Simulation summary

According to r2SCAN meta-GGA, an O atom (bonded to 4 In; 3.83 Å from the defect) at interstitial H (charge -1; as H on metal; nearest metals In at 1.7 Å, Ga at 2.9 Å, In at 3.0 Å, In at 3.4 Å and In at 3.4 Å) in amorphous oxide with a metal composition of In:Ga:Zn = 3:1:2 (remark: not checked against measurements; a learned potential made the glass; usually not the lowest form at this charge; without the cell's charged background, about 0.2 eV higher per unit of positive charge; with the core hole its sign may differ) has an O 1s XPS binding energy shift (initial-state approximation) referenced to the mean of all O sites in the defect-free film of 0.39 eV and an initial-state chemical shift of the O 1s XPS binding energy from the same atom's defect-free value of 0.08 eV.
At the r2SCAN meta-GGA level, an O atom (bonded to 2 In and 1 Ga; 3.48 Å from the defect) at interstitial H (charge -1; as a hydroxyl; nearest metals Zn at 2.3 Å, Zn at 2.4 Å, Ga at 3.0 Å, In at 3.0 Å and Zn at 3.0 Å) in InGaZnO<sub>4</sub> (amorphous, low density, 5.53 g/cm³) (remark: not checked against measurements; a learned potential made the glass; metals trap two of the electrons, and in HSE06 such forms are almost never as stable as charge +1; includes a lasting rearrangement of the glass; without the cell's charged background, about 0.2 eV higher per unit of positive charge; with the core hole its sign may differ) shows an O 1s XPS binding energy shift (initial-state approximation) referenced to the mean of all O sites in the defect-free film of 0.29 eV and an initial-state chemical shift of the O 1s XPS binding energy from the same atom's defect-free value of -0.24 eV.
According to r2SCAN meta-GGA, an O atom (bonded to 4 In; 3.90 Å from the defect) at interstitial H (charge -1; as a hydroxyl; nearest metals In at 2.6 Å, In at 2.7 Å, In at 2.7 Å, Zn at 2.8 Å and Ga at 2.9 Å) in amorphous oxide with a metal composition of In:Ga:Zn = 5:1:6 (remark: not checked against measurements; a learned potential made the glass; metals trap two of the electrons, and in HSE06 such forms are almost never as stable as charge +1; includes a lasting rearrangement of the glass; without the cell's charged background, about 0.2 eV higher per unit of positive charge; with the core hole its sign may differ) has an O 1s XPS binding energy shift (initial-state approximation) referenced to the mean of all O sites in the defect-free film of 0.13 eV and an initial-state chemical shift of the O 1s XPS binding energy from the same atom's defect-free value of 0.06 eV.
According to r2SCAN meta-GGA, an O atom (bonded to 2 In and 1 Ga; to 3 In and 1 Ga without the defect; 3.61 Å from the defect) at interstitial H (charge +1; as a hydroxyl; nearest metals In at 2.6 Å, Zn at 2.6 Å, In at 2.7 Å, In at 2.8 Å and Ga at 3.2 Å) in amorphous oxide with a metal composition of In:Ga:Zn = 4:1:1 (remark: not checked against measurements; a learned potential made the glass; without the cell's charged background, about 0.2 eV higher per unit of positive charge; with the core hole its sign may differ) has an O 1s XPS binding energy shift (initial-state approximation) referenced to the mean of all O sites in the defect-free film of 0.02 eV and an initial-state chemical shift of the O 1s XPS binding energy from the same atom's defect-free value of -0.04 eV.
According to r2SCAN meta-GGA, an O atom (bonded to 3 In and 1 Zn; 2.69 Å from the defect) at an O vacancy holding two H (charge +2; as one H on metal and a hydroxyl; the missing O was bonded to 3 In and 1 Zn; nearest metals Zn at 1.8 Å, In at 2.1 Å, In at 2.4 Å, In at 2.4 Å and Ga at 3.8 Å) in amorphous oxide with a metal composition of In:Ga:Zn = 2:1:1 (remark: not checked against measurements; a learned potential made the glass; without the cell's charged background, about 0.2 eV higher per unit of positive charge; with the core hole its sign may differ) has an O 1s XPS binding energy shift (initial-state approximation) referenced to the mean of all O sites in the defect-free film of 0.39 eV and an initial-state chemical shift of the O 1s XPS binding energy from the same atom's defect-free value of 0.45 eV.
At the r2SCAN meta-GGA level, an O atom (bonded to 1 In and 3 Zn; 2.95 Å from the defect) at an O vacancy holding one H (charge -1; as H on metal; the missing O was bonded to 4 Zn; nearest metals Zn at 1.8 Å, Zn at 1.9 Å, Zn at 2.2 Å, Zn at 2.8 Å and Zn at 3.4 Å) in amorphous indium zinc oxide with an atomic In:Zn ratio of 1:5 (remark: not checked against measurements; a learned potential made the glass; it may ionize in a larger cell; metals trap two of the electrons, and in HSE06 such forms are almost never as stable as charge +1; without the cell's charged background, about 0.2 eV higher per unit of positive charge; with the core hole its sign may differ) shows an O 1s XPS binding energy shift (initial-state approximation) referenced to the mean of all O sites in the defect-free film of -0.13 eV and an initial-state chemical shift of the O 1s XPS binding energy from the same atom's defect-free value of -0.14 eV.